DFT results

GGA-PBE gives Ba2AlTaO6 (space group P4/mmm) a ΔE_f of -3.0 eV/atom.
MACE-MPA-0 (machine-learned potential) gives C40 VGe2 (space group P6422) a ΔE_f of -0.2 eV/atom.